{"compound": "γ-Li3PS4", "method": "r2SCAN+rVV10", "formation energy per atom [eV per atom]": -1.1}
{"compound": "Ba3GeO", "space_group": "P63/m", "method": "HSEsol", "formation energy per atom [eV per atom]": -1.4}
{"compound": "Ra4Sn", "space_group": "No. 125", "method": "r2SCAN meta-GGA", "formation energy per atom [eV per atom]": -0.2}
{"compound": "Cr3BeN", "space_group": "No. 63", "method": "r2SCAN meta-GGA", "formation energy per atom [eV per atom]": -0.2}
{"compound": "NiZnAl4", "space_group": "No. 123", "method": "r2SCAN meta-GGA", "formation energy per atom [eV per atom]": -0.2}
{"compound": "TaNbC", "space_group": "No. 156", "method": "r2SCAN meta-GGA", "formation energy per atom [eV per atom]": -0.6}
{"compound": "Y5Ga2Pb11", "space_group": "Cmmm", "system": "no spin", "method": "r2SCAN meta-GGA", "formation energy per atom [eV per atom]": -0.4}
{"compound": "Li4NiGa2", "space_group": "No. 166", "method": "r2SCAN meta-GGA", "formation energy per atom [eV per atom]": -0.3}
{"compound": "ordered CuTa0.5Nb0.5O3", "space_group": "No. 12", "method": "r2SCAN+U", "formation energy per atom [eV per atom]": -2.3}
{"compound": "ordered Ba1.75Sr0.25BiAlO6", "space_group": "No. 215", "method": "r2SCAN meta-GGA", "formation energy per atom [eV per atom]": -2.4}
{"compound": "Ba8Sr2Mg2Al2OsTa2W3O30", "space_group": "No. 71", "method": "r2SCAN+U", "formation energy per atom [eV per atom]": -3.0}
{"compound": "Ag2AuRhS4", "space_group": "No. 10", "method": "HSE06 hybrid DFT", "formation energy per atom [eV per atom]": -0.3}